DFT results

With transition-state theory on rev-vdW-DF2//r²SCAN+rVV10, we obtain for the reaction [C4H10O3P]* + Mo(cht)(CO)3 → [C4H10O3P]Mo(cht)(CO)2* + CO (Mo(cht)(CO)3 = tricarbonyl(cycloheptatriene)molybdenum) at a full inhibitor layer of butylphosphonic acid (bound by BuPO3H2 + OH* → PC4H10O3* + H2O; 3.4 per nm²), less one molecule per cell, on a-SiO₂ (4.1 OH/nm²) (1.45 nm² periodic slab, gas held at 10 Pa) (remark: not checked against measurements; an unconfirmed saddle; one patch of a glass that a learned potential made; the separated products may be too high; the slab has a lower form; with estimated vibrations) a log10 of net reaction events per site per second at 150 °C, disregarding competing reactions of -9.8, a log10 of net reaction events per site per second at 250 °C, disregarding competing reactions of -8.1 and a log10 of net reaction events per site per second at 350 °C, disregarding competing reactions of -6.9.
Calculations on an O atom (bonded to 4 Zn at 1.89 to 2.08 Å) in amorphous indium zinc oxide with an atomic In:Zn ratio of 1:3 (quenched sample no. 2, free of defects) with r²SCAN with semicore states (remark: such values missed their lab check; a learned potential made the glass) yield a C_Q(¹⁷O) of -1.86 MHz.
Calculations on zinc blende GaN with Ca on 16.7% of the cation sites and Si on 16.7% of the cation sites (stress-free, one quasi-random Ga32Ca8Si8N48 cell) with r²SCAN+rVV10 yield an effective coordination of Ga atoms of 3.8, a mean bond distance of Ga to its bonded neighbours of 1.950 angstrom, an effective coordination of Si atoms of 3.9, a mean bond distance of Si to its bonded neighbours of 1.777 angstrom, an effective coordination of Ca atoms of 4.0 and a mean bond distance of Ca to its bonded neighbours of 2.238 angstrom.
Calculations on the reaction (Cp)* → cyclo[CCHCHCHCH]* + H* on Al/Ni-terminated NiAl(110) precovered with 12.8 Al per nm² (surface cell area 0.94 nm²) with r²SCAN+rVV10//rev-vdW-DF2 (remark: the same calculation in rev-vdW-DF2 missed its lab check on clean surfaces' barriers; the surface itself rearranges) yield an Ea from the adsorbed reactant of 1.72 eV.